[vdW-DF-cx] PbSnRu2O6 in R3, V substituting for Ru (site 1 of 2), 1 in 6 (remark: doubtful: it includes the strain energy of another functional's geometry): ΔE_sub = -4.73 eV
[r2SCAN+D3(BJ)-ATM] ZrS2I2 in P-1, sheet, 1 layer: electron affinity (EA) = 4.55 eV